CuO2Sn [P4mm, no. 99], free-standing 2D crystal, 1-layer by PBE+D3(BJ) -> energy of formation -0.73 eV/atom
MgZnO2 [P3m1], (11-20) surface, 6.5 Å film by DFT-PBEsol -> electron affinity 3.55 eV
Al3PSb2 [Cm, no. 8] by DFT (r2SCAN) -> volume 26.2 Å³/atom
AlN4Y3 [R-3m, no. 166], point defect C(N) (next to 6 Y), 1-in-16 replacement by DFT-PBEsol (remark: doubtful: the moment doesn't fit the electron count, so bands are partly filled on this k-mesh) -> calculated gap between filled and empty levels 0.000 eV